DFT results

Compound & Symmetry & Case & Method & Remark & Base-10 logarithm of the solid solubility of fluorine at 100 °C in atoms per matrix atom & Base-10 logarithm of the solid solubility of fluorine at 400 °C in atoms per matrix atom & Base-10 logarithm of the solid solubility of fluorine at 800 °C in atoms per matrix atom \\
\hline
molybdenum monocarbide (MoC) & P-6m2 & fluorine interstitial defect (F_i), under 1 bar each of HF and H2, if no compound forms & PBEsol on rescaled r²SCAN geometries & not checked against measurements & -72.7 & -42.3 & -28.1 \\
niobium diboride (NbB2) & P6/mmm & fluorine interstitial defect (F_i), under 1 bar of F2, if no compound forms & r2SCAN meta-GGA & not checked against measurements; the real crystal is probably full of vacancies, unlike this ideal one & -49.5 & -29.5 & -20.1 \\
Nb & Im-3m & F trapped at a vacancy, vacancies in equilibrium, under 1 bar each of HF and H2, if no compound forms & PBEsol on rescaled r²SCAN geometries & not checked against measurements & -31.8 & -19.2 & -13.2 \\
niobium(III) nitride (NbN) & P-6m2 & fluorine interstitial defect (F_i), under 1 bar each of HF and H2, if no compound forms & r2SCAN meta-GGA & not checked against measurements & -48.9 & -29.5 & -20.5 \\
N6Ta5 & P6_3/mcm & fluorine interstitial defect (F_i), under 1 bar of F2, if no compound forms & RPBE on rescaled r²SCAN geometries & not checked against measurements; the real crystal is probably full of vacancies, unlike this ideal one & -10.6 & -8.0 & -6.7 \\
hafnium diboride (HfB2) & P6/mmm & fluorine interstitial defect (F_i), under 1 bar of F2, if no compound forms & r²SCAN+rVV10 on rescaled r²SCAN geometries & not checked against measurements & -46.1 & -27.7 & -19.2 \\